Computed values

Formula & Symmetry & System & Functional & D(E) averaged from about 0.4 eV below to about 0.4 eV above E_F [states/eV per atom] \\
\hline
Pt3Ni3Sb2 & No. 115 & V_{Pt}× defect (next to 6 Ni, 2 Pt and 4 Sb), 32-atom cell & GGA-PBE & 0.797 \\